Calculated properties

Task: estimate the GW (G0W0@PBE) result for cubic SrTiO3 [Pm-3m] (under biaxial strain of +1.5% in the (001) plane).
Answer: calculated electronic band gap 3.19 eV
In experiments on unstrained SrTiO3 (cubic perovskite, Pm-3m), the band gap is 3.3 eV (indirect, approximate).

Q: What does DFT (PBE) give for orthorhombic Cu3PS4 [Pmc21]?
A: The near-Fermi-level density of states (DOS, window half-width ≈ 0.4 eV) is 0.469 states/eV per atom.

Q: What does DFT (PBE) give for cubic CoTi2 [Fm-3m]?
A: The E_f is -0.03 eV/atom.

Task: estimate the PET-OMat-S (machine-learned potential) result for Fe4CoNi3 [P4mm] (+2.4% biaxial strain in the (100) plane).
Answer: elastic strain energy 14.18 meV/atom and ⟨σ_∥⟩ (tension positive) 8.237 GPa